Computed values

- InNi<sub>3</sub> (space group Pm-3m): DFT-PBEsol electronic DOS in a window of about ±0.2 eV centered on the Fermi energy 1.035 states/eV per atom, Fermi velocity averaged over the Fermi surface 2.305 10⁵ m/s, spin polarisation in the vicinity of the Fermi level -46.23 %, largest on-site spin moment 0.247 Bohr magnetons
- Ag<sub>2</sub>LaSb<sub>2</sub>Sr (space group P-3m1): SevenNet-l3i5 (machine-learned potential) atomic volume 28.4 Å³/atom
- BaMnOS (space group P2<sub>1</sub>/m), -1% equibiaxial strain in (010): DFT-PBEsol (remark: doubtful: it relaxed to a cell whose proportions differ from the given one's by over 8%) atomic volume 18.7 Å³/atom
- GeMoN<sub>4</sub>Na<sub>2</sub> (space group I-4), [001] axis strained uniaxially by +1.6%: r2SCAN+D3(BJ)-ATM softest optical mode frequency at q = 0 (negative if unstable) 136.8 cm^-1, relative permittivity ε<sub>r</sub> (electronic contribution, averaged over directions) 5.208, direction-averaged n(0) 2.282, linear birefringence (e-ray index minus o-ray index) 0.046
- AlBiCdTe (space group R3m): DFT-PBEsol G<sub>H</sub> 18.32 GPa, E<sub>VRH</sub> 47.98 GPa, C<sub>11</sub> 69.21 GPa, C<sub>12</sub> 29.56 GPa, C<sub>13</sub> 25.49 GPa, C<sub>33</sub> 78.44 GPa
- boron nitride (BN) (space group Fmm2), -1% equibiaxial strain in (010): r2SCAN+rVV10 lattice parameter a 2.479 Å, unit-cell edge length b 6.524 Å, unit cell dimension c 4.286 Å, density ρ 2.378 g cm⁻³, mean distance to the closest neighbouring atom 1.430 Å, shortest B–neighbor distance in the first coordination shell 1.430 Å [experiment: unstrained BN (phase not stated): density = 2.3 g/cm³ (pyrolytic)]
- CaFH<sub>2</sub>Rb (space group P4/mmm), [100] axis strained uniaxially by +1.6%: r2SCAN+D4 softest optical mode frequency at q = 0 (negative if unstable) 68.63 cm^-1, relative permittivity ε<sub>r</sub> (electronic contribution, averaged over directions) 2.642, direction-averaged n(0) 1.625
- FLaPbS<sub>2</sub> (space group P4/nmm): r2SCAN+SOC atomic volume 24.3 Å³/atom
- As<sub>4</sub>BeCdGe<sub>2</sub> (space group I-4), uniaxial [001] strain of +2%, laterally clamped: DFT-r2SCAN energy difference ΔE with respect to the unstrained lattice 3.014 meV atom⁻¹, axial stress under uniaxial loading (tensile positive) 2.122 GPa
- SbSe<sub>2</sub> (space group C2/m): AFQMC cohesion energy 2.888 eV per atom
- AsBiSb<sub>2</sub>Sc<sub>4</sub> (space group P2/m): DFT-PBEsol ΔH<sub>f</sub> -1.00 eV per atom
- CdHgSTe (space group R3m), -2.4% biaxial strain in the (10-10) plane: HISS computed direct band gap 0.195 eV, energy difference ΔE with respect to the unstrained lattice 8.922 meV atom⁻¹, mean biaxial stress (tension positive) -1.964 GPa